Simulation summary

r²SCAN gives Ba₂BeP₂ in No. 72 an energy of formation of -1.1 eV/atom.
r²SCAN predicts that RbErZnTe₃ in No. 63 (remark: 4f moments left out) has a net moment of 0.0 μB/atom.
r²SCAN gives MoSi in P4/nmm a net moment of 0.0 μB/atom.
PBEsol+DMFT at 600 K with a fixed double counting, paramagnetic gives Fe₂PtGa in No. 123 (double counting: fixed, kelvin: 600) a paramagnet's gap by DMFT of 0.0 eV, a paramagnet's largest lasting local moment along one axis by DMFT of 2.3 μB and a largest instantaneous local moment along one axis by DMFT of 2.59 μB.
r²SCAN gives BaCu₄O₃ in No. 82 an energy of formation of -1.1 eV/atom.
GGA-PBEsol predicts that NaCaCl3 in Cmcm has a density of 2.13 g/cm³.
r²SCAN predicts that Ba₃Ti₃O₈ in No. 164 has a volume of 16 Å³/atom.
r2SCAN+U predicts that FeCrSiO₅ in No. 15 has a density of 4.06 g/cm³.